SrMnNiAs2 (I-4m2) | PBEsol | net magnetic moment μ: 0.6 Bohr magnetons per atom
Ti2FePt9 (P4/mmm) | LDA (remark: not the ground state) | net magnetic moment μ: 0.4 Bohr magnetons per atom
Np2Rh2Zn (P4/mbm) | r²SCAN | net magnetic moment μ: 1.4 Bohr magnetons per atom
Fe6BGe2 (P-62m) | AM05 | net magnetic moment μ: 1.4 Bohr magnetons per atom
PuGa3 (Pm-3m) | TM | net magnetic moment μ: 0.0 Bohr magnetons per atom
Ni6AgCu (C2/m) | HSE06 | net magnetic moment μ: 0.7 Bohr magnetons per atom
Sr3Fe2O4Cl2 (I4/mmm) | HSEsol | net magnetic moment μ: 0.7 Bohr magnetons per atom
CuCrTe2 (Cm) | r²SCAN (remark: not the ground state) | net magnetic moment μ: 0.0 Bohr magnetons per atom